clean TiN(100) vs. amorphous Si3N4 (4.3 NH2/nm², 4.3 NH/nm²), initial uptake of tricarbonyl(trimethylenemethane)ruthenium after the inhibitor trichloro(propyl)silane (100 Pa; a full layer wherever it stays), precursor at 10 Pa / transition-state theory on rev-vdW-DF2//r2SCAN+rVV10 (no better than guessing on published processes) (remark: this method missed its lab check on sticking probabilities; first steps on ideal surfaces, not a film's selectivity; one patch of a glass that a learned potential made; the slab has a lower form; this approach missed its lab check on selectivity; uptake on Si3N4 is rough; uptake on TiN(100) is rough) / log10 of the uptake rate ratio, TiN(100) versus Si3N4, 150 °C 14.7